EuAl2GaSi (space group No. 107) | PBEsol | bulk modulus B 73 GPa